Simulation summary

With r2SCAN+rVV10, we obtain for a surface W atom (bonded to H and 10 W; level with the adsorbate-free surface's top heavy atom; one of 6 alike) beside reacted AsH3 (split into As (on W) and 3 × H (on W)) on clean W(110) surface (coverage 0.88 per nm²) (remark: other products may be lower) a length of the W–H bond of 1.90 Å, a min. W-W bond distance of 2.68 Å and a max. W-W bond distance of 3.17 Å.